Simulation summary

According to HSE06, As on N's site next to Fe on Ga's site in wurtzite GaN (P63mc) (charge +1, spin 2, about C3v symmetry, nucleus: Ga with 4 N at 1.94 to 1.95 Å, 3.25 Å from the atom with the most spin, mean of 6 alike) (remark: may be spin-contaminated; the isotropic part lacks core polarization) has a Fermi contact term for ⁶⁹Ga of 10.3 MHz and a b(⁶⁹Ga) (axial hf term, A∥ = a + 2b) of 1.45 MHz.
According to HSE06, Re on the Ga site in beta-Ga2O3 (C2/m, monoclinic) (charge +2, spin 1, on the Ga site with 6 O at a mean 2.00 Å, about C1 symmetry, nucleus: Ga with 4 O at 1.82 to 1.87 Å, 3.4 Å from the atom with the most spin) (remark: the isotropic part lacks core polarization) has a Fermi contact term for ⁶⁹Ga of 26.3 MHz and a b(⁶⁹Ga) (axial hf term, A∥ = a + 2b) of 1.87 MHz.
According to HSE06, a Si–H defect pair (Si_Ga–H_i) in zinc-blende GaAs (charge +1, spin 1/2, about C3v symmetry, nucleus: Ga with 4 As at 2.44 to 2.46 Å, 5.88 Å from the atom with the most spin, mean of 3 alike) (remark: this charge is never the stable one; the isotropic part lacks core polarization) has a Fermi contact term for ⁶⁹Ga of 43.2 MHz and a b(⁶⁹Ga) (axial hf term, A∥ = a + 2b) of 3.52 MHz.